Computed values

With OFR2, we obtain for monoclinic Ag3In2GaO6 [C2/m, No. 12] a formation enthalpy of -1.21 eV per atom.
With optB88-vdW, we obtain for monoclinic MgSiP2 [Cm, No. 8] (remark: doubtful: it includes the strain energy of another functional's geometry) a formation enthalpy of -0.43 eV per atom.
With DFT (LDA), we obtain for orthorhombic Sr2MgSe3 [Immm, No. 71] (remark: doubtful: it includes the strain energy of another functional's geometry) a formation enthalpy of -1.77 eV per atom.
Calculations on tetragonal Ta2CuAl [I4/mmm, No. 139] with DFT (LDA) yield a formation enthalpy of -0.09 eV per atom.
Calculations on In2AlGaP2Sb2 [Pm] with DFT (PBEsol) yield a formation enthalpy of -0.16 eV per atom.
With DFT (LDA), we obtain for FeRhPt4 [Amm2] (remark: doubtful: it includes the strain energy of another functional's geometry) a formation enthalpy of -0.03 eV per atom.
With SevenNet-l3i5 (machine-learned potential), we obtain for tetragonal AuGaSe2 [P-4m2, No. 115] a formation enthalpy of -0.28 eV per atom.
With SevenNet-l3i5 (machine-learned potential), we obtain for rhombohedral In3Sn2GeSb3 [R3, No. 146] a formation enthalpy of 0.02 eV per atom.
With MS-B86bl, we obtain for tetragonal Cs2NaAsBr2Cl4 [I4/mmm, No. 139] a formation enthalpy of -1.37 eV per atom.
With optB86b-vdW, we obtain for W5MoN6 [P-6m2] a formation enthalpy of -0.35 eV per atom.
Calculations on trigonal Ga4AlBSb6 [P3m1, No. 156] with WC (remark: doubtful: it includes the strain energy of another functional's geometry) yield a formation enthalpy of 0.04 eV per atom.
Calculations on rhombohedral Pb4HgSTe4 [R3m, No. 160] with DFT (r2SCAN) yield a formation enthalpy of -0.30 eV per atom.